First-principles data

When BaRhSbO6 [P312] is calculated with LDA+SOC, the magnetic moment per atom is 0.22 μB per atom.
We ran HSE on CaLaAuIn [F-43m] (remark: without LO-TO splitting) and found that its top zone-centre optical mode is 166 cm-1.
We ran GGA-PBEsol on Mg3ZnAl3Ge2 [P-62m] and found that its formation energy from the elements is -0.13 eV/atom.
We ran GGA-PBEsol on In2Al5As4Bi3 [R3m] (+1.6% uniaxial strain along [1-100], other dimensions held) and found that its E_strain is 2.014 meV per atom and its uniaxial tensile stress (negative in compression) is 1.415 GPa.
We ran TM on LaRu2GeP [I4mm] and found that its electronic density of states near the Fermi level (within about 0.2 eV) is 0.439 states/eV per atom.
We ran HSE06+D3(BJ) on PtSnTe3S [P3m1] and found that its frequency of the lowest Γ-point optical mode (negative values denote imaginary frequencies) is 43.26 cm-1.
We ran SCAN+rVV10 on RbLi2CuSe2 [I4mm] and found that its average volume per atom is 24.1 Å3/atom.
When HfZrZnIn [I4/mmm] (at 10 GPa) is calculated with HSE, the average volume per atom is 18.4 Å3/atom.
We ran r²SCAN on CdHgS2 [Pmn21] (remark: without LO-TO splitting) and found that its top zone-centre optical mode is 284 cm-1.
When AgSnI3 [P1] is calculated with GGA-PBEsol (remark: without LO-TO splitting), the top zone-centre optical mode is 123 cm-1.
When Zn2HfO4 [Cmmm] is calculated with HSE, the frequency of the lowest Γ-point optical mode (negative values denote imaginary frequencies) is 75.71 cm-1.
When Ta2Pd [I4/mcm] is calculated with r²SCAN, the ρ is 14.99 g/cm^3, the average nearest-neighbor distance ⟨dNN⟩ is 2.669 Å, the a-axis lattice constant is 6.389 Å, the lattice parameter c is 5.081 Å and the Pd-site bond length averaged over the 10 nearest neighbours is 2.695 Å.
When K2MgSnTe4 [I-42m] is calculated with vdW-DF2, the formation energy from the elements is -0.82 eV/atom.
We ran GGA-PBEsol on TiCu2Al [Fm-3m] (under uniaxial strain of +3% in the [110] direction, other dimensions fixed) and found that its electronic density of states near the Fermi level (within about 0.2 eV) is 0.438 states/eV per atom, its average electron speed at the Fermi level is 4.828 10⁵ m/s, its E_strain is 9.303 meV per atom and its uniaxial tensile stress (negative in compression) is 7.306 GPa.
We ran HSE on CaRhSi [P4/nmm] and found that its average volume per atom is 19.6 Å3/atom.
We ran GW (G0W0@HSE06) on KGaSi [P63/mmc] and found that its calculated VBM–CBM gap is 0.94 eV.
When MgTlBiCl6 [P312] (+1.2% biaxial strain in the (11-20) plane) is calculated with PET-OMat-S (machine-learned potential), the E_strain is 0.574 meV per atom and the average in-plane stress (σxx + σyy)/2 (tensile > 0) is 0.239 GPa.
When Fr2MoCuI6 [Fm-3m] is calculated with WC (remark: not the ground state), the calculated VBM–CBM gap is 0.00 eV.
We ran BEEF-vdW on Cs2AgAuTe2 [P-6m2] (+0.5% [0001] uniaxial strain) (remark: without LO-TO splitting) and found that its top zone-centre optical mode is 116 cm-1.
When Al2AsBi [C222] is calculated with r²SCAN, the direction-averaged hole mass mh (harmonic mean) is 0.167 m₀.
We ran PET-OMat-S (machine-learned potential) on MgIr2Sn2 [P-3m1] (-1.5% (11-20) biaxial strain) (remark: without LO-TO splitting) and found that its top zone-centre optical mode is 302 cm-1.
We ran LDA on HfTi2S6 [P-31m] (-1.5% (0001) biaxial strain) and found that its average volume per atom is 18.0 Å3/atom.
We ran r²SCAN on TiAu2 [I4/mmm] and found that its frequency of the lowest Γ-point optical mode (negative values denote imaginary frequencies) is 115.9 cm-1.
When CaAl2La [Fm-3m] is calculated with GGA-PBEsol, the formation energy from the elements is -0.28 eV/atom.
We ran r²SCAN on MgHgZn2Te4 [R3m] and found that its average volume per atom is 31.5 Å3/atom.
When Ta3WCo2 [Fmm2] is calculated with GGA-PBEsol (remark: without LO-TO splitting), the top zone-centre optical mode is 354 cm-1.
We ran HISS+SOC on Ga4Te3Se [Pm] (remark: doubtful: it includes the strain energy of another functional's geometry) and found that its enthalpy of mixing ΔH_mix from the R3m end members GaSe and GaTe is 16.82 meV per atom.
We ran GGA-PBEsol on RuC2 [Immm] and found that its formation energy from the elements is 0.88 eV/atom.
We ran r²SCAN on Li2TlPO4 [I-42m] (remark: doubtful) and found that its direction-averaged hole mass mh (harmonic mean) is 0.909 m₀.
We ran HSE on Cu2CdSnTe4 [I-42m] (+2.25% [100] uniaxial strain) and found that its average volume per atom is 30.7 Å3/atom.
When TaRhPtCu [F-43m] is calculated with HSE, the frequency of the lowest Γ-point optical mode (negative values denote imaginary frequencies) is 134.6 cm-1.
We ran GGA-PBEsol on elpasolite Cs2KAlF6 [Fm-3m] and found that its average volume per atom is 17.2 Å3/atom.